{"compound": "Hf4Sn2CN", "space_group": "P-3m1", "method": "r2SCAN meta-GGA", "nearest neighbours (Hf–C) [Å]": 2.27, "nearest neighbours (Hf–N) [Å]": 2.27, "nearest neighbours (Hf–Sn) [Å]": 3.03}
{"compound": "SrAg2PuF8", "space_group": "Pmmm", "method": "r2SCAN+U", "nearest neighbours (Pu–F) [Å]": 2.21, "nearest neighbours (Ag–F) [Å]": 2.40, "nearest neighbours (Sr–F) [Å]": 2.43}
{"compound": "Li2NpO4", "space_group": "Imma, No. 74", "method": "r2SCAN meta-GGA", "nearest neighbours (Np–O) [Å]": 1.88, "nearest neighbours (Li–O) [Å]": 1.97}
{"compound": "Ba5InBr5", "space_group": "C2/m", "method": "r2SCAN+rVV10", "nearest neighbours (Ba–In) [Å]": 3.32, "nearest neighbours (Ba–Br) [Å]": 3.33}
{"compound": "Sc2Al3Ge2", "space_group": "C2/m, No. 12", "method": "r2SCAN meta-GGA", "nearest neighbours (Ge–Ge) [Å]": 2.48, "nearest neighbours (Al–Ge) [Å]": 2.59, "nearest neighbours (Sc–Ge) [Å]": 2.74}
{"compound": "Pt2AuIn", "space_group": "I4/mmm, No. 139", "method": "r2SCAN meta-GGA", "nearest neighbours (Pt–Au) [Å]": 2.85, "nearest neighbours (Pt–In) [Å]": 2.85}
{"compound": "Li3CuFe3O8", "space_group": "R-3m", "method": "r2SCAN+U", "nearest neighbours (Cu–O) [Å]": 1.94, "nearest neighbours (Fe–O) [Å]": 2.03, "nearest neighbours (Li–O) [Å]": 2.14}
{"compound": "Mg14CrSn", "space_group": "Amm2, No. 38", "method": "r2SCAN meta-GGA", "nearest neighbours (Mg–Cr) [Å]": 3.08, "nearest neighbours (Mg–Mg) [Å]": 3.10, "nearest neighbours (Mg–Sn) [Å]": 3.11}